Computed values

α-quartz SiO2, N_i, charge -2, spin 1/2, about C1 symmetry, nucleus: Si with 4 O at 1.68 to 1.76 Å and 1 N at 1.73 Å, 1.73 Å from the atom with the most spin by r2SCAN on HSE06 geometries (remark: this charge is never the stable one; the isotropic part lacks core polarization) → isotropic hyperfine interaction with the ²⁹Si nucleus 32.0 MHz, axial component b of the ²⁹Si hyperfine tensor (A∥ = a + 2b) -3.48 MHz
gaseous BMe3(OMe2) by PBE0-D3(BJ) → distance from the central B to the ligand C atom 1.599 angstrom, distance from the central B to the ligand O atom 1.829 angstrom, IAO charge on the central B 0.29 e, Q_Bader of the central B 1.99 e